Simulation summary

Σ = 3 (112)/[1-10] symmetric tilt boundary in CsCl-structured IrAl, uniaxial tension normal to the boundary at 0 K, in-plane lattice fixed, 40-site bicrystal, narrowest width 4.2 Å, boundary spacing 12 Å by RPBE (remark: not checked against measurements) -> ideal tensile strength change with respect to the single crystal strained the same way in a minimal cell -12.1 %
the Σ3 (111)[1-10] symmetric tilt grain boundary in fcc Au, pulled along its normal at 0 K with the lateral lattice held, 12-site bicrystal 2.9 Å across at its narrowest with boundaries 14 Å apart by RPBE (remark: not checked against measurements; too small to tell from the scatter between runs) -> ideal tensile strength change with respect to the single crystal strained the same way in a minimal cell -2.0 %
Σ13 (431)[-111] symmetric tilt grain boundary in bcc Mo, uniaxial tension normal to the boundary at 0 K, in-plane lattice fixed, 40-site bicrystal, narrowest width 2.7 Å, boundary spacing 13 Å by DFT (PBEsol) (remark: not checked against measurements) -> ideal tensile strength change with respect to the single crystal strained the same way in a minimal cell -32.0 %